Formula & Space group & System & Theory & Remark & Result \\
\hline
Cu$_2$Co intermetallic & P$\bar{3}$m1, No. 164 & - & r2SCAN & - & total magnetic moment per atom 0.62 μ_B/atom \\
magnesium germanium nitride & I$\bar{4}$2d, No. 122 & - & r2SCAN+D3(BJ)-ATM & without LO-TO splitting & top zone-centre optical mode 761 cm⁻¹ \\
Be2Zn3S5 & R3m & - & PBEsol & - & frequency of the lowest Γ-point optical mode (negative values denote imaginary frequencies) 55.03 cm⁻¹; mean electronic dielectric constant ε$_∞$ 5.775; lattice contribution to the thermal conductivity normal to the c axis at 300 K 25.35 W/m·K; orientation-averaged phonon thermal conductivity at 300 K for isotopically pure material 23.47 W/m·K; static refractive index n(0) averaged over directions 2.403; extraordinary minus ordinary refractive index 0.038 \\
ordered InSb$_{0.5}$As$_{0.5}$ & P$\bar{4}$m2, No. 115 & - & PBEsol & - & mean atomic volume 31.4 Å^3/atom \\
InTlYCsI$_6$ & R3, No. 146 & - & r2SCAN & - & direction-averaged hole mass m$_h$ (harmonic mean) 0.932 m0; frequency of the highest optical mode at Γ in the computed cell 150.0 cm⁻¹; energy of mixing ΔE$_{mix}$ (reference states: CsYTl$_2$I$_6$ and CsYIn$_2$I$_6$, both in space group R3) -0.927 meV per atom \\
HfZrNb2V4Ge4 & I4mm & - & PET-OMat-S (machine-learned potential) & without LO-TO splitting & top zone-centre optical mode 303 cm⁻¹ \\
Ge$_3$Se$_2$Te & P2$_1$/m, No. 11 & - & HSE12s & - & calculated energy gap 0.62 eV \\
zirconium ruthenium sulfide (ZrRuS) & F$\bar{4}$3m, No. 216 & - & PBEsol & - & near-Fermi-level density of states (DOS, window half-width ≈ 0.2 eV) 0.100 states/eV per atom; VRH shear modulus G 48.62 GPa; Young's modulus (Voigt–Reuss–Hill average) 133.0 GPa; stiffness matrix element C11 222.7 GPa; stiffness matrix element C12 139.5 GPa; stiffness matrix element C44 53.97 GPa \\
InBiSb$_2$S$_6$ & R3m, No. 160 & - & r2SCAN+D3(BJ) & without LO-TO splitting & top zone-centre optical mode 289 cm⁻¹ \\
rhombohedral Al4C3 & R-3m & +3% uniaxial strain along [11-20] & RS-DDH & - & calculated lowest direct bandgap 2.797 eV \\
zirconium ruthenium aluminum nitride (Zr$_4$RuAlN$_2$) & P$\bar{6}$m2, No. 187 & - & PBEsol & - & frequency of the lowest Γ-point optical mode (negative values denote imaginary frequencies) 63.76 cm⁻¹; ab-plane electron-phonon resistivity at 300 K 44.61 μΩ·cm; phonon-limited resistivity along the c axis at 300 K 86.51 μΩ·cm; total EPC strength λ 0.543; electron mean free path at 300 K 3.942 nm \\
Sc$_5$Rh intermetallic & C2/m, No. 12 & - & r2SCAN & - & lattice parameter a 11.13 Å; b 3.355 Å; cell parameter along the c axis 7.640 Å; theoretical density 4.098 g cm⁻³; nearest-neighbor distance averaged over all atoms 2.827 Å; cell angle beta (conventional cell) 111.4 deg \\